α-cristobalite SiO2(101) with 4.9 single silanols per nm², surface Si atom (bonded to 4 O; 1.8 Å below the surface's top heavy atom; one of 4 alike) / r2SCAN+rVV10 / shortest bond length Si-O: 1.61 Å / longest bond length Si-O: 1.63 Å